Calculated properties

compound  system  theory  remark  net Co loading per cycle at T = 300 °C [atoms/nm²]  net Si loading per cycle at T = 300 °C [atoms/nm²]  net Co loading per cycle at T = 400 °C [atoms/nm²]  net Si loading per cycle at T = 400 °C [atoms/nm²]
thermal ALD of CoSi2 on Co/Si-terminated CoSi2(110) from Co(iPr-amd)2, then SiH3N(CH3)2  doses: 10 Pa for 2 s then 100 Pa for 10 s, with 5 s purges, iPr-amd: N,N'-diisopropylacetamidinate  a mean-field microkinetic model on RPBE//rev-vdW-DF2 (worse than guessing on published processes)  this model missed its lab check; the precursor already loosens a ligand as it lands; the model has no sink for the precursor's carbon, so any that stays limits growth; the precursor may be bound too weakly, as this method favours another spin; no growth of CoSi2, with solid C favoured; that may be false, as this functional puts deposition too far uphill  0.00  0.0060  0.00  0.0056